Simulation summary

[HSE] CrAsO4 in #74: calculated band gap = 4.49 eV
[r2SCAN+rVV10] Ba3InSb3 in Cmce: atomic volume = 40.2 A^3/atom
[r²SCAN] Y4NiAu3Pb4 in P-43m: shear modulus μ = 37 GPa, Young's modulus = 97 GPa
[r²SCAN] CrB2 in #194: enthalpy of formation = -0.34 eV atom⁻¹; vs expt.: CrB2 (C32, hexagonal, P6/mmm): formation enthalpy = -31 kcal/mol
[r2SCAN+rVV10] CdBe3Se4 (101) in #4: surface energy = 0.57 J/m^2
[r²SCAN] La2MgTe3Se in #62: atomic volume = 37.6 A^3/atom
[r²SCAN] Ir3S8 in R-3, (10-11) surface (remark: on (10−11), next to Ir): Ea(CH4(g) dissociative adsorption, r2SCAN) = 0.66 eV, dissociation barrier of adsorbed CH4 (r2SCAN) = 0.77 eV, transition-state (TS) energy for CH4 splitting at the r2SCAN level = 0.66 eV, E_ads(dissociated CH4, adjacent fragments, r2SCAN) = -0.19 eV
[r2SCAN+U] SrCdFeGaO5 in #19: shear modulus μ = 57 GPa, Young's modulus = 150 GPa
[r²SCAN] TaCoAl in Imma: bulk elastic modulus = 192 GPa
[r2SCAN+rVV10] KTaMo2Se6 in #189: shear modulus μ = 24 GPa, Young's modulus = 59 GPa
[r²SCAN] CsHf2N3 in #160: enthalpy of formation = -1.45 eV atom⁻¹
[r²SCAN] Ca5Tb4Ge10 in #38 (remark: 4f levels left out): calculated band gap = 0.00 eV
[r2SCAN+U] AlV4O8 in #160, element: Li: average binding energy Eb of Li inserted into the lattice voids = 3.81 eV, V_avg for Li intercalation = 3.81 V, volume expansion upon Li insertion = 1.6 %, energy above the convex hull of competing phases when fully loaded with lithium = 13 meV atom⁻¹
[HSE] MoO(PO4) in #85: calculated band gap = 2.92 eV
[r2SCAN+rVV10] BaO2 (110) in #205: E_vac − E_VBM = 2.69 eV
[r2SCANh] Cu14MgHg6In13BS35 in #1: calculated band gap = 0.78 eV
[r2SCAN+rVV10] Li4CuGa2AsS8 (102) in #111 (remark: may be polar): surface energy = 0.67 J/m^2
[r²SCAN] rock-salt LaO in #225: weighted surface energy γ̄ (Wulff shape) = 0.92 J/m^2, percentage area of the main crystallographic form in the equilibrium habit = 63 %, degree of flatness of the equilibrium particle shape = 1, elongation of the equilibrium crystal habit = 1, equilibrium morphology sphericity = 0.90, nanoparticle formation energy (size 5 nm) = -2.926 eV atom⁻¹
[r²SCAN] Ru2Ir3B3 in #156: enthalpy of formation = -0.19 eV atom⁻¹
[r2SCAN+rVV10] ordered TaTe1.5S0.5 in #164: shear modulus μ = 23 GPa, Young's modulus = 58 GPa
[HSE] LuBeAlO4 in #62: calculated band gap = 6.66 eV
[r²SCAN] Bi8Al2CrSi9O36 in #6: enthalpy of formation = -2.36 eV atom⁻¹
[LDA] ZrNi4As2 in #136: shear modulus μ = 79 GPa, Young's modulus = 210 GPa
[r2SCAN+U+rVV10] NiVTcO7 in P213, (110) surface: depth of the conduction band minimum below the vacuum level in semilocal DFT = 5.77 eV, semilocal ionisation potential IP = E_vac − EV = 7.69 eV